Formula	Case	Method	Remark	Result
Ti_W in a-W2N	sample mean, one value per site	r²SCAN	not checked against measurements; a learned potential made the glass	formation energy of the substitutional atom, bulk Ti and W references -1.14 eV
single In-for-Mo substitution 0.6 Å under the terminating Si plane of Mo3Si(110)	-	r2SCAN+rVV10 on rescaled rev-vdW-DF2 geometries	the same calculation in rev-vdW-DF2 missed its lab check on pure metals	ΔE_sub (In from InH3(g) − 3/2 H2(g), Mo to Mo(s)) -1.28 eV; seg. energy (ref. like site at depth 4.1 Å, negative favors this site) -2.11 eV
Br in place of one Ir atom 3.8 Å below the Ir(100) surface	-	rev-vdW-DF2	this method missed its lab check on pure metals; the real surface reconstructs, unlike this one	substitutional formation energy E_f (μ_Br from gaseous HBr minus 1/2 H2, μ_Ir from bulk solid Ir) 4.68 eV
B in place of one Co atom in the top plane of the Co/Si-terminated CoSi2(110) surface	-	RPBE on rescaled rev-vdW-DF2 geometries	the same calculation in rev-vdW-DF2 missed its lab check on pure metals	E_sub (B from BH3(g) − 3/2 H2(g), Co to FM bulk Co) 0.64 eV; seg. energy (ref. like site at depth 3.8 Å, negative favors this site) -0.18 eV